Computed values

PBEsol gives the band of the O-H stretch of OH bonded to Zr (the highest in wavenumber of 3 such; one mode per cell) at the reacting site before the step Zr-O-H* + HfCl4 → Zr-O-HfCl3* + HCl (earlier: ZrCl4 binds at O-H and loses Cl as HCl, then H2O replaces the grafted group's Cl with OH, releasing HCl (three times)) on low-cristobalite SiO<sub>2</sub>(101) (single-silanol coverage: 4.9 nm⁻²) (1.6 nm² surface cell) a mean length of the stretching bonds of 0.965 Å.
r2SCAN+rVV10 gives the band of the symmetric Hf-Cl stretch of Cl bonded to Hf (mixed with the Zn-S stretch of SH bonded to Hf and Zn; one mode per cell) at the reacting site after the step S-H* + HfCl4 → S-HfCl3* + HCl on zinc-blende ZnS(110), with one H2S for each top Zn, a third of them split into SH and H (1.2 nm² cell) (remark: the product may have lower forms) a mean length of the stretching bonds of 2.356 Å, a Cartesian force constant between the bond's two atoms (along the bond) of 11.0 eV/Å² and a share of the named motion in the band of 72 %.
rev-vdW-DF2 predicts that the band of the Ti-Cl stretch of Cl bonded to Ti (one mode per cell) at the reacting site after the step TiCl4 → TiCl3* + Cl* on pristine Rh(111) (1.0 nm² surface cell) (remark: the product may have lower forms) has a mean length of the stretching bonds of 2.219 Å.
r2SCAN+rVV10 predicts that the band of the symmetric Ru-Si stretch of SiH bonded to three Ru (one mode per cell) at the reacting site after the step SiH3* → SiH2* + H* (earlier: SiH4 dissociates at its bond to H) on bare Ru(0001) (1.0 nm² cell) (remark: other bonds also changed, which the equation doesn't show; the product may have lower forms) has a mean length of the stretching bonds of 2.350 Å and a Cartesian force constant between the bond's two atoms (along the bond) of 7.1 eV/Å².
rev-vdW-DF2 predicts that the band of the Si-H stretch of SiH bonded to three Si (one mode per cell) at the reacting site after the step Cl* + H* → HCl(g) (at two top atoms that face each other across a trough (Ge-Cl and Ge-H)) on otherwise H-covered Si(110) (1.3 nm² cell) (remark: the product may have lower forms) has a mean length of the stretching bonds of 1.508 Å.
PBEsol predicts that the band of the antisymmetric C-H stretch of CH3 bonded to C (2 modes per cell) at the reacting site after the step O-H* + Ru(EtCp)2 → O-Ru(EtCp)* + EtCpH on hydroxylated α-Al2O3(0001), with 15.3 bridging OH per nm² (1.4 nm² cell) (remark: the product may have lower forms) has a mean length of the stretching bonds of 1.104 Å.
PBEsol predicts that the band of the antisymmetric C-H stretch of CH3 bonded to Si (the lower in wavenumber of 2 such; one mode per cell) at the reacting site after the step SiMe3(NMe2) → SiMe3* + NMe2* on clean β-Si<sub>3</sub>N<sub>4</sub>(0001) surface (1.5 nm² surface cell) (remark: the product may have lower forms) has a mean length of the stretching bonds of 1.105 Å.
rev-vdW-DF2 gives the band of the symmetric C-H stretch of CH2 bonded to C and three Mo (one mode per cell) at the reacting site before the step Et* → CH2=CH2* + H* (earlier: Et is adsorbed alone) on pristine Mo(110) (1.1 nm² surface cell) a mean length of the stretching bonds of 1.136 Å.
rev-vdW-DF2 predicts that the band of the antisymmetric Ti-O stretch of O bonded to Si and three Ti (2 modes per cell) at the reacting site after the step O-H* + SiMe3(NMe2) → O-SiMe3* + HNMe2 on TiN(111) surface with a complete O layer in place of the next N layer and H on a third of the O atoms (0.9 nm² surface cell) (remark: an idealized termination; the product may have lower forms) has a mean length of the stretching bonds of 2.170 Å.
r2SCAN+rVV10 gives the band of the C-H stretch of CH bonded to two C and Ir (the higher in wavenumber of 2 such; 4 modes per cell) at the reacting site before the step C5H5* + H* → CpH (earlier: CpH dissociates at a bond to H) on pristine Ir(111) (1.0 nm² surface cell) a mean length of the stretching bonds of 1.084 Å and a Cartesian force constant between the bond's two atoms (along the bond) of 33.0 eV/Å².
PBEsol gives the band of the symmetric Hf-O stretch of OH bonded to two Hf (mixed with the bend of OH bonded to two Hf; Hf-O stretch of OH bonded to two Hf; 2 modes per cell) at the reacting site before the step O-H* + O-HfCl3* → (O)2HfCl2* + HCl (earlier: HfCl4 binds at O-H and loses Cl as HCl) on HfO<sub>2</sub>(-111) (monoclinic, hydroxylated, terminal OH 2.3/nm², bridging OH 2.3/nm²) (1.3 nm² surface cell) a mean length of the stretching bonds of 2.105 Å.
PBEsol gives the band of the Si-H stretch of SiH bonded to two Ge and Si (one mode per cell) at the reacting site after the step SiH3CH3(g) → SiH2CH3* + H* (at the two atoms of one dimer (bare Si and bare Si)) on clean Si<sub>0.5</sub>Ge<sub>0.5</sub>(001) (2 × 1) (2.5 nm² surface cell) (remark: the product may have lower forms) a mean length of the stretching bonds of 1.509 Å.
rev-vdW-DF2 predicts that the band of the C-C stretch of CH bonded to two C (the 2nd highest in wavenumber of 4 such; 2 modes per cell) at the reacting site after the step RuCp2 → Ru(C5H5)* + C5H5* on pristine Al(111) (1.1 nm² surface cell) (remark: the product may have lower forms) has a mean length of the stretching bonds of 1.424 Å.
rev-vdW-DF2 gives the band of the symmetric N-C stretch of CH3 bonded to N (4 modes per cell) at the reacting site after the step Hf(NMe2)4 → Hf(NMe2)3* + NMe2* on clean GaN(10-10) (1.0 nm² surface cell) (remark: the product may have lower forms) a mean length of the stretching bonds of 1.471 Å.
rev-vdW-DF2 predicts that the band of the Hf-N stretch of N bonded to two C and Hf (mixed with the N-C stretch of CH2 bonded to C and N; the lower in wavenumber of 2 such; one mode per cell) at the reacting site after the step Ge-H* + Hf(NEtMe)4 → Ge-Hf(NEtMe)3* + HNEtMe on Ge(100)-(2×1), with one H on each dimer atom (1.3 nm² cell) (remark: the product may have lower forms) has a mean length of the stretching bonds of 2.015 Å.
PBEsol predicts that the band of the Ga-O stretch of OH bonded to two Ga (mixed with the In-O stretch of OH bonded to Ga and In; the lower in wavenumber of 2 such; one mode per cell) at the reacting site after the step O-GaMe2* + H2O → O-GaMe(OH)* + CH4 (earlier: GaMe3 binds at O-H and loses Me as CH4) on a-InGaZnO<sub>4</sub> with 6.9 surface OH sites per nm² (1.2 nm² surface cell) (remark: one small patch, and a learned potential made the glass; the product may have lower forms) has a mean length of the stretching bonds of 1.992 Å.
rev-vdW-DF2 predicts that the band of the O-H stretch of OH bonded to three La (the lower in wavenumber of 2 such; one mode per cell) at the reacting site before the step O-H* + MoO2Cl2 → O-MoO2Cl* + HCl on hydroxylated hexagonal La2O3(0001), with 10.0 OH per nm² (1.2 nm² cell) (remark: one of several forms of this termination) has a mean length of the stretching bonds of 0.975 Å.
r2SCAN+rVV10 predicts that the band of the symmetric N-H stretch of weakly hydrogen-bonded NH2 bonded to Hf (one mode per cell) at the reacting site before the step N-H* + N-Hf(NH2)3* → (N)2Hf(NH2)2* + NH3 (earlier: HfCl4 binds at N-H and loses Cl as HCl, then NH3 replaces the grafted group's Cl with NH2, releasing HCl (three times)) on AlN(10-10) passivated with one NH<sub>2</sub> group on every outermost Al and one H atom on every outermost N (0.9 nm² surface cell) has a mean length of the stretching bonds of 1.015 Å, a Cartesian force constant between the bond's two atoms (along the bond) of 40.6 eV/Å² and a hydrogen-bond length from H to N of 2.43 Å.
rev-vdW-DF2 gives the band of the C-H stretch of CH bonded to three C (the higher in wavenumber of 2 such; 3 modes per cell) at the reacting site after the step C-H* + Hf(NMe2)4 → C-Hf(NMe2)3* + HNMe2 on H-passivated diamond(111) with a single H on each top-layer C (0.9 nm² surface cell) (remark: the product may have lower forms) a mean length of the stretching bonds of 1.108 Å.